Calculated properties

r2SCAN+rVV10 predicts that Rb2MnCr2Se6 (space group C2/m) has a quadrupole coupling size (Mn) of 6.71 MHz, a highest NQR line (Mn) of 2.00 MHz, a field gradient Vzz (Cr) of 0.89 ×10²¹ V/m², a field gradient's asymmetry (Cr) of 0.04, a quadrupole coupling size (Cr) of 3.22 MHz and a highest NQR line (Cr) of 1.61 MHz.
r2SCAN+rVV10 predicts that C10H12CuN8S2 (space group P2_1/c) has a quadrupole coupling size (S) of 33.9 MHz and a highest NQR line (S) of 17.0 MHz.
DFT (r2SCAN) gives LiCoSe2 (space group P-3m1) a quadrupole coupling size (Co) of 18.3 MHz, a highest NQR line (Co) of 3.93 MHz, a field gradient Vzz (Se) of -5.20 ×10²¹ V/m² and a field gradient's asymmetry (Se) of 0.00.
DFT (r2SCAN) gives AuGaS2 (space group Fdd2) a quadrupole coupling size (S) of 14.9 MHz and a highest NQR line (S) of 7.80 MHz.
r2SCAN+rVV10 predicts that Ba2InO (space group Cmcm) has a quadrupole coupling size (O) of 1.34 MHz and a highest NQR line (O) of 0.381 MHz.
DFT (r2SCAN) predicts that BiTi2TaO8 (space group C2/m) has a quadrupole coupling size (Ti) of 41.4 MHz, a highest NQR line (Ti) of 8.83 MHz, a field gradient Vzz (Ta) of -10.7 ×10²¹ V/m², a field gradient's asymmetry (Ta) of 0.38, a quadrupole coupling size (Ta) of 823 MHz and a highest NQR line (Ta) of 174 MHz.
DFT (r2SCAN) gives Sr2Zn2Ga3 (space group C2/m) a quadrupole coupling size (Zn) of 13.1 MHz and a highest NQR line (Zn) of 3.52 MHz.
DFT (r2SCAN) gives Ta2Cr3Ge (space group P6_3/mmc) a quadrupole coupling size (Cr) of 20.0 MHz, a highest NQR line (Cr) of 10.2 MHz, a field gradient Vzz (Ge) of -9.09 ×10²¹ V/m², a field gradient's asymmetry (Ge) of 0.00, a quadrupole coupling size (Ge) of 43.1 MHz and a highest NQR line (Ge) of 7.18 MHz.
DFT (r2SCAN) gives TiTaMn2 (space group P4/mmm) a quadrupole coupling size (Ta) of 160 MHz, a highest NQR line (Ta) of 34.3 MHz, a field gradient Vzz (Mn) of -0.08 ×10²¹ V/m², a field gradient's asymmetry (Mn) of 0.00, a quadrupole coupling size (Mn) of 0.676 MHz and a highest NQR line (Mn) of 0.203 MHz.
DFT (r2SCAN) gives Ca2Ru2As2N (space group C2/m) a quadrupole coupling size (Ru) of 31.7 MHz, a highest NQR line (Ru) of 9.14 MHz, a field gradient Vzz (As) of -6.48 ×10²¹ V/m², a field gradient's asymmetry (As) of 0.92, a quadrupole coupling size (As) of 48.7 MHz and a highest NQR line (As) of 27.6 MHz.
DFT (r2SCAN) predicts that Pd3Pt3Zn (space group P6_3/m) has a quadrupole coupling size (Zn) of 6.59 MHz and a highest NQR line (Zn) of 1.98 MHz.
DFT (r2SCAN) gives Sr2NiZnGa2 (space group Ibam) a quadrupole coupling size (Zn) of 1.95 MHz, a highest NQR line (Zn) of 0.577 MHz, a field gradient Vzz (Ga) of 3.03 ×10²¹ V/m², a field gradient's asymmetry (Ga) of 0.17, a quadrupole coupling size (Ga) of 12.5 MHz and a highest NQR line (Ga) of 6.29 MHz.
r2SCAN+U gives Tl3CuZn2F9 (space group C2/m) a quadrupole coupling size (Zn) of 5.23 MHz and a highest NQR line (Zn) of 1.57 MHz.
DFT (r2SCAN) gives RbNa2NpO5 (space group Immm) a quadrupole coupling size (Na) of 3.38 MHz, a highest NQR line (Na) of 1.79 MHz, a field gradient Vzz (Np) of -53.3 ×10²¹ V/m² and a field gradient's asymmetry (Np) of 0.03.
DFT (r2SCAN) gives Rb3PO3S (space group R3c) a quadrupole coupling size (S) of 24.8 MHz and a highest NQR line (S) of 12.4 MHz.
DFT (r2SCAN) gives Ba2BiVO6 (space group Cmc2_1) a quadrupole coupling size (Bi) of 316 MHz, a highest NQR line (Bi) of 51.5 MHz, a field gradient Vzz (V) of -2.73 ×10²¹ V/m², a field gradient's asymmetry (V) of 0.64, a quadrupole coupling size (V) of 3.43 MHz and a highest NQR line (V) of 0.704 MHz.